Na2NiH5 (P4/mmm, #123), compare: elements by BEEF-vdW -> energy of formation ΔEf at the BEEF-vdW level -0.123 eV per atom, BEEF-vdW ensemble spread in E_form 0.103 eV per atom